DFT results

Calculations on the (221) surface of MgCd3 (space group Pm-3m) with r2SCAN meta-GGA yield an E_surf of 0.58 J/m².

With r2SCAN meta-GGA, we obtain for the (211) facet of CaCl2 (space group Fm-3m) an E_surf of 0.29 J/m².

Calculations on the (061) facet of LiIn3GaP3TeS (space group C2) with r2SCAN+rVV10 yield an E_surf of 0.72 J/m².

Calculations on the (0001) surface of Cs4Pt3S5 (space group R-3) with r2SCAN meta-GGA yield an E_surf of 0.09 J/m².

With r2SCAN meta-GGA, we obtain for the (211) surface of YSc2Au6 (space group Immm) an E_surf of 1.31 J/m².

With r2SCAN meta-GGA, we obtain for the (122) facet of Ni3Pt13 (space group Amm2) an E_surf of 1.87 J/m².

Calculations on the (110) surface of BiV3O9 (space group C2/m) with r2SCAN+rVV10 yield an E_surf of 0.54 J/m².

With r2SCAN+rVV10, we obtain for the (102) facet of In4As3Te (space group I-42m) an E_surf of 0.49 J/m².

Calculations on the (213) facet of LaOsGe3 (space group I4mm) with r2SCAN+rVV10 yield an E_surf of 1.55 J/m².

Calculations on the (20-23) surface of Sc2SiBSe (space group P-6m2) with r2SCAN meta-GGA yield an E_surf of 1.16 J/m².

Calculations on the (20-21) facet of InPb2Bi (space group P-6m2) with r2SCAN+rVV10 yield an E_surf of 0.43 J/m².

With r2SCAN meta-GGA, we obtain for the (11-23) facet of Mo2O3 (space group R-3c) an E_surf of 2.16 J/m².